Simulation summary

r²SCAN+rVV10 run on pyridine adsorbed on bare RuO2(110), coverage 0.85 per nm², intact (remark: the slab's magnetism is unchecked; the slab's magnetism is probably much exaggerated) finished: closest bonding distance of adsorbate N to surface Ru = 2.14 Å, largest adsorption-induced change in C-N bond length = 0.010 Å
rev-vdW-DF2 run on adsorbed N atom on Ru(10-11) finished: shortest interfacial N–Ru bond, adsorbate N to surface Ru = 2.01 Å
rev-vdW-DF2 run on HMe-amd adsorbed on Ru/Si-terminated CsCl-type RuSi(110), HMe-amd: N,N'-dimethylacetamidine finished: shortest interfacial N–Ru bond, adsorbate N to surface Ru = 2.21 Å, longest carbon-nitrogen bond length in the adsorbate = 1.47 Å, intra-adsorbate C–C bond length = 1.51 Å
rev-vdW-DF2 run on SiMe3(NMe2) adsorbed on bare RuAl(110), coverage 1.00 per nm², intact finished: closest bonding distance of adsorbate N to surface Ru = 2.42 Å